Computed values

formula  system  method  remark  ¹¹⁵In quadrupolar coupling constant C_Q [MHz]  ηQ
amorphous InGaZnO4 with a low mass density of 5.53 g cm⁻³  In atom (with a share of the trapped electrons; neighbours O at 2.16, 2.18, 2.18 and 2.34 Å; nearest metal Zn at 2.57 Å; 2.91 Å from the defect) at interstitial H (charge -1; as a hydroxyl; nearest metals Ga at 2.4 Å, Zn at 2.5 Å, Ga at 2.7 Å, In at 2.9 Å and Zn at 3.0 Å)  LAK on r2SCAN geometries  such values missed their lab check, which had only other elements; a learned potential made the glass; metals trap two of the electrons, and in HSE06 such forms are almost never as stable as charge +1; includes a lasting rearrangement of the glass  -355  0.25